Calculated properties

## Fe3Ga2Si4 (space group Cmcm)
HSE06 results
theoretical band gap: 0.00 eV

## Ti6Bi2P(10-10) slab (space group P-62m, No. 189), 12.5 Å thick film
AM05 results
remark: doubtful: it includes the strain energy of another functional's geometry
surface energy σ: 1.25 J/m^2

## Ba2MgZn3Ga4 (space group C222, No. 21)
optPBE-vdW results
DOS within ~0.4 eV of EF: 0.532 states/eV per atom

## Ti2SbS (space group R3m, No. 160), Ge atom occupying a Sb lattice site (Ge_Sb), sublattice concentration 1/16
LDA results
remark: doubtful: it includes the strain energy of another functional's geometry
substitution energy: 0.05 eV

## MoPd12 (space group Im-3), neutral Mo interstitial, 26-atom cell, Pd-rich
LAK results
remark: doubtful: it includes the strain energy of another functional's geometry
formation enthalpy: 3.59 eV

## CoCuF6 (space group C2/m)
r2SCAN results
highest spin magnetic moment among all atomic sites: 3.225 μB

## Nb2O3 (niobium(III) oxide) (space group C2/c, No. 15), (110) facet, 8.8 Å thick film
HISS+SOC results
workfunction: 4.26 eV

## Hf3ZrIn3(0001) slab (space group P63/m, No. 176), 12.5 Å thick film
HSE06 results
workfunction: 4.18 eV

## CuAuSn8 (space group C222, No. 21)
PET-OMAD-S (machine-learned potential) results
E_form: -0.06 eV atom⁻¹

## Y2ScZr3N6 (space group C2/m), neutral Zr-on-Y antisite, 36-atom cell
PBEsol results
DOS within ~0.4 eV of EF: 0.232 states/eV per atom

## In5GaP6 (space group Pm, No. 6)
PBEsol results
theoretical band gap: 0.59 eV

## CaTlSCl (space group R3m, No. 160), two-dimensional structure, 2 layers thick
optB88-vdW results
remark: doubtful
ionization potential: 7.18 eV

## Fe2PdNi(100) slab (space group I4/mmm, No. 139), 5.4 Å thick film
PBEsol results
magnetic moment per atom: 1.74 Bohr magnetons per atom

## CoPd2(100) slab (space group C2/m, No. 12), 9.7 Å thick film
PBEsol+DMFT results
largest paramagnetic-state d-shell local moment at long times: 1.897 μB
largest unscreened (instantaneous) d-shell local moment: 2.011 μB

## InGaSe3 (space group P21/m, No. 11)
GAM results
electron effective mass: 0.12 m_e

## BaIr4Ge6 (space group I-42m)
SevenNet-0 (machine-learned potential) results
remark: without LO-TO splitting
ω_max(Γ): 262 cm-1

## Sc4MgZnGa2 (space group P4/mmm, No. 123)
r²SCAN-L results
DOS within ~0.4 eV of EF: 0.660 states/eV per atom

## VMo2CrN4 (space group P3m1), (11-20) surface, 4.2 Å film
r2SCAN results
workfunction: 4.05 eV

## Mg2SiO4 (magnesium orthosilicate) (space group Fddd, No. 70), (001) facet, 5.4 Å thick film
HISS results
theoretical lowest direct band-gap energy E_dir: 5.879 eV
measured: bulk Mg2SiO4 (forsterite, Pnma): optical gap 7.5 eV (single crystal, onset of absorption, possibly excitonic, band gap may be higher, optical transmission)

## SrAg2GaGe (space group I4mm)
MACE-MPA-0 (machine-learned potential) results
bulk modulus B: 55 GPa

## Hf3Ge2 (space group P4/mbm, No. 127), Co atom occupying a Hf lattice site (Co_Hf) (6-fold site), Co doping level: 16.7%
HSE06 results
DOS within ~0.4 eV of EF: 0.332 states/eV per atom

## CdGaAsSe (space group R3m, No. 160)
OFR2 results
cell volume per atom: 25.0 Å³/atom

## RuNi4(110) slab (space group I4/m, No. 87), 4.0 Å thick film
LDA results
workfunction: 4.54 eV

## Pd5Cu3 (space group Cmmm, No. 65), Li atom occupying a Cu lattice site (Li_Cu) (next to 2 Cu and 10 Pd), sublattice concentration 1/12
PBEsol results
DOS within ~0.4 eV of EF: 0.892 states/eV per atom

## RhPt8 (space group I4/mmm)
PBEsol results
DOS within ~0.4 eV of EF: 1.569 states/eV per atom

## BaPd6Si4 (space group P-6m2, No. 187), As atom occupying a Si lattice site (As_Si) (8-fold site), sublattice concentration 1/12
optB88-vdW results
remark: doubtful: it includes the strain energy of another functional's geometry
substitution energy: 0.31 eV

## Hf2Co2Au (space group P4/mbm, No. 127)
r2SCAN results
cell volume per atom: 15.6 Å³/atom

## CdSnWO6(100) slab (space group P42nm, No. 102), 9.7 Å thick film
GAM results
electron affinity (EA): 5.00 eV

## Ti8FeCoRh2 (space group I4/mmm)
PBEsol results
cell volume per atom: 14.2 Å³/atom

## B2 TiCo (space group Pm-3m, No. 221), Bi atom occupying a Co lattice site (Bi_Co), sublattice concentration 1/16
AM05 results
DOS within ~0.4 eV of EF: 1.233 states/eV per atom
spin polarisation near the Fermi level: 3.40 %
cell spin magnetic moment: 8.83 μB
highest spin magnetic moment among all atomic sites: 0.884 μB

## L21 MnCo2Sn
r2SCAN results
remark: doubtful: the average over energy may be far from the value at the Fermi level itself, and can even change the other way
spin polarisation near the Fermi level: -1.81 %

## Cu3Au-type PdCu3(311) slab, 6.6 Å thick film
PBEsol results
surface energy σ: 1.96 J/m^2